Calculated properties

At the r²SCAN level, orthorhombic Ca3Pd intermetallic (#62) shows an optical dielectric constant (real part, 633 nm) of -9.1 and an Im(ε) at 633 nm of 6.8.